Simulation summary

Formula & Symmetry & System & Method & Result \\
\hline
Ru2Pt3Ag & P4/mmm, #123 & - & r²SCAN-L & mean density of states in a window of roughly ±0.2 eV centred on E_F 1.379 states/eV per atom \\
In3GaP3Sb & Pmm2, #25 & - & PBEsol & bulk modulus B 61 GPa \\
Li2TiCl6 & R-3, #148 & keeping the Li2HfCl6 lattice & HSE12s & calculated band gap E_g 3.8 eV \\
Ta2SiGe3 & P3m1 & - & r2SCAN & lowest q = 0 optical phonon frequency ν_opt (minus sign if imaginary) -28.75 1/cm \\